According to rev-vdW-DF2, Hf₄SnS₉Te in P3m1 has a volume of 22.9 Å³/atom.
At the r2SCAN level, CoRuP₂ in P2₁/m (uniaxial strain ∥ [010]: +1%) shows a lattice constant a of 5.185 angstrom, a b of 3.365 angstrom, a c of 5.775 angstrom, a ρ of 7.316 g/cc, a mean NN distance of 2.261 angstrom and a min. Co–1NN distance of 2.227 angstrom.
According to HSE06, Hg3Cd5S7Se in P3m1 has a theoretical E_gap of 1.17 eV.
At the HSE06 level, Pb₂ZrSnO₆ in Pmm2 (-1% (001) biaxial strain) shows a theoretical E_gap of 3.86 eV.
According to r2SCAN, CoPd₅Si₃ in I4̄m2 has a volume of 14.7 Å³/atom.
At the r2SCAN level, Al₅NAs₂Sb₂ in Cm (under an applied pressure of 1 GPa) shows a lattice constant a of 6.822 angstrom, a b of 4.065 angstrom, a c of 16.50 angstrom, a ρ of 3.974 g/cc, a mean NN distance of 2.307 angstrom and a min. Sb–1NN distance of 2.560 angstrom.
According to PBEsol, MnFe₃PdCo₅ in Pmm2 (remark: doubtful) has a bulk modulus K of 207 GPa.
At the r2SCAN level, B11 TiAg (remark: doubtful) shows a Fermi-surface average of vF of 4.241 10⁵ m/s.
At the PET-OMat-S (machine-learned potential) level, Au₄Ag₃CdIn in P1̄ (ordering with P1̄ symmetry, 100% of pairs unlike) shows a volume of 18.6 Å³/atom.
According to r2SCAN+D3(BJ), TiBr₂Cl in Amm2 (+1% (100) biaxial strain) has a volume of 27.2 Å³/atom.
According to r2SCAN+rVV10, C₈H₂₀AsLiO₄ in C2/c has a magnetization M of 0.06 μ_B/atom.
According to HSE06+D3, WSe₂ in P6̄m2 has an effective mass of electrons of 0.53 mₑ.
At the HSE06 level, Ca₂BiGaS₅ in Cmc2₁ (under an applied pressure of 6 GPa) shows a theoretical Eg^dir of 2.770 eV.
According to PBEsol+U, Li14Mn2O9 in P-3 has a largest single-site spin moment (m_max) of 4.458 μ_B.
At the DD-r2SCANH level, cubic KCdF₃ shows a threshold energy for strong absorption (10 per micrometer) of 10.17 eV, a reflectance at 589 nm of 2.322 %, a refractive index at a wavelength of 589 nm of 1.359, a k at 589 nm of 0.000, a refractive index at a wavelength of 193 nm of 1.409 and a k at 193 nm of 0.000. Experimentally, KCdF3 (Pnma) has a refractive index of 1.46 (at 589 nm).
According to PBEsol, LiVSe₂ in R3m (-0.75% (0001) biaxial strain) has a volume of 16.2 Å³/atom.